formula & symmetry & system & functional & remark & result \\
\hline
dipotassium ditelluride & Pbam & -0.8% (001) biaxial strain & DD-PBE0 & - & calculated min. direct gap 1.777 eV \\
Zr$_{3}$VC$_{2}$N$_{2}$ & R-3m & - & DFT (PBEsol) & not the ground state; doubtful & bulk elastic modulus 260 GPa \\